DFT results

| Formula | Symmetry | Case | Functional | Remark | First (lowest) phonon-scattering resonance frequency, from phase shifts, whether sharp or broad [THz] |
|---|---|---|---|---|---|
| 4H-SiC | P63mc | point defect Co(i), 4H, Q = +1, 2 unpaired e⁻ | r²SCAN + T-matrix | not checked against measurements; the defect's scattering is probably a little low; a charged defect's resonance can depend on the cell's size; leaves out scattering by the defect's spin or reorientation | 4.9 |
| cubic diamond (C) | - | point defect Cu(C), uncharged, 3 unpaired e⁻ | r²SCAN + T-matrix | not checked against measurements; leaves out scattering by the defect's spin or reorientation | 7.2 |
| BN | F-43m | point defect As(B), in the q = +2 charge state | HSE06 (partly with r²SCAN force constants) + T-matrix | not checked against measurements; the defect's scattering is probably a little low; a charged defect's resonance can depend on the cell's size; from a small supercell, whose images affect the defect strongly | 8.3 |
| diamond-cubic Ge | Fd-3m | interstitial Au, charge +1 | HSE06 (partly with r²SCAN force constants) + T-matrix | not checked against measurements; rough, as an atom is too loosely held to be harmonic | 0.83 |